Formula; Symmetry; Case; Theory; Remark; Result
Pt6CdAg3; Pm; +2.25% biaxial strain in the (010) plane; DFT-PBEsol; -; "DOS within ~0.2 eV of E_F 0.647 states/eV per atom; average in-plane stress (σ_xx + σ_yy)/2 (tensile > 0) 7.380 GPa"
Zr2Si; I4/mcm; -1.6% biaxial strain in the (001) plane; SCAN; -; DOS within ~0.2 eV of E_F 0.498 states/eV per atom
WRh2Cu; I4/mmm; -; vdW-DF3-opt1; -; "DOS within ~0.2 eV of E_F 0.457 states/eV per atom; Fermi velocity averaged over the Fermi surface 5.489 10⁵ m/s"
VMnIrNi; Pmmm; -1% uniaxial strain along [100]; WC; doubtful; "DOS within ~0.2 eV of E_F 0.916 states/eV per atom; Fermi velocity averaged over the Fermi surface 2.998 10⁵ m/s; spin polarisation of the electronic states near the Fermi level -0.13 %; largest local magnetic moment (spin contribution) 2.393 μ_B"
Hf2GaSi3; R-3m; on the lattice of Hf2GaAl3; DFT-r2SCAN; -; "DOS within ~0.2 eV of E_F 0.545 states/eV per atom; direction-averaged ω_p 5.194 eV; unscreened plasma energy in the basal plane 5.460 eV; ħω_p,c 4.619 eV; orientation-averaged ρλ product 11.23 10⁻¹⁶ Ω m²; ρλ perpendicular to the c-axis 10.28 10⁻¹⁶ Ω m²"
V3S2; I4/mmm; -; r²SCAN+rVV10; -; DOS within ~0.2 eV of E_F 0.666 states/eV per atom
VGa; Cmcm; on the lattice of TaGa; WC; -; "DOS within ~0.2 eV of E_F 0.544 states/eV per atom; Fermi velocity averaged over the Fermi surface 2.281 10⁵ m/s"
PdAu2Zn; P4mm; -; r²SCAN-L; -; "DOS within ~0.2 eV of E_F 0.294 states/eV per atom; Fermi velocity averaged over the Fermi surface 9.487 10⁵ m/s"